First-principles data

Compound	Space group	Case	Functional	Remark	¹²¹Sb isotropic hyperfine parameter a [MHz]	Anisotropic HFCC A_dip(¹²¹Sb) (with A∥ = A_iso + 2A_dip) [MHz]
HfSiO4	I41/amd, no. 141	Sb substituting for Hf (Sb_Hf), charge -2, spin 1/2, about D2d symmetry, nucleus: Sb with 4 O at 2.25 Å, part of the defect and with the most spin	r²SCAN on HSE06 geometries	this charge is never the stable one; the isotropic part lacks core polarization; in a test radical the isotropic part was over 25% off the all-electron value	-1170	595